rhombohedral double perovskite Ba2LaIrO6, N on the O site, 1 of 18 replaced; HSEsol; average DOS within approximately ±0.4 eV of the Fermi level: 0.014 states/eV per atom; net spin magnetization integrated over the cell: 3 μB; largest on-site spin moment: 1.024 μB
Ta2Si in I4/mcm, Bi on the Si site, 1 of 8 replaced; r2SCAN; average DOS within approximately ±0.4 eV of the Fermi level: 0.573 states/eV per atom
TiGaAl in I41/amd; r²SCAN+D3(BJ); average DOS within approximately ±0.4 eV of the Fermi level: 0.403 states/eV per atom
MnAu5Zn2 in Pbam, neutral Mn-on-Zn antisite, calculated in a cell of 32 atoms; HSE03; average DOS within approximately ±0.4 eV of the Fermi level: 0.272 states/eV per atom; near-E_F spin polarization: -11.59 %; net spin magnetization integrated over the cell: 22.62 μB; largest on-site spin moment: 4.504 μB
Ca2Pt4CuGe3 in P-4m2, neutral Pt-site vacancy (site 2 of 3), calculated in a cell of 30 atoms; PBEsol; average DOS within approximately ±0.4 eV of the Fermi level: 0.439 states/eV per atom
Sc7Co2Se2 in Imm2, vanadium on the Sc site (next to 3 Se), 1 of 21 replaced; PBEsol; average DOS within approximately ±0.4 eV of the Fermi level: 0.807 states/eV per atom; near-E_F spin polarization: -4.33 %; net spin magnetization integrated over the cell: 0.561 μB; largest on-site spin moment: 1.534 μB
CoPdNiSi6 in P3m1; vdW-DF2 (remark: doubtful); average DOS within approximately ±0.4 eV of the Fermi level: 0.216 states/eV per atom
CuAuIn4 in I422; r2SCAN; average DOS within approximately ±0.4 eV of the Fermi level: 0.330 states/eV per atom
NaZr2TiF11 in C2/m; PBEsol; average DOS within approximately ±0.4 eV of the Fermi level: 0.312 states/eV per atom; near-E_F spin polarization: 85.06 %; largest on-site spin moment: 1.228 μB
CrPd5P in P4/mmm, neutral Cr self-interstitial, calculated in a cell of 28 atoms; MS-PBEl; average DOS within approximately ±0.4 eV of the Fermi level: 0.563 states/eV per atom; near-E_F spin polarization: 66.13 %; net spin magnetization integrated over the cell: 18.46 μB; largest on-site spin moment: 3.487 μB
Ba2VS4 in P21/m, neutral Ba vacancy (11-fold site), 28-atom cell; r2SCAN; average DOS within approximately ±0.4 eV of the Fermi level: 0.305 states/eV per atom; near-E_F spin polarization: 72.18 %; net spin magnetization integrated over the cell: 2 μB; largest on-site spin moment: 0.846 μB
In2BiTe in R-3m, neutral In vacancy, 28-atom cell; PBEsol (remark: doubtful); average DOS within approximately ±0.4 eV of the Fermi level: 0.458 states/eV per atom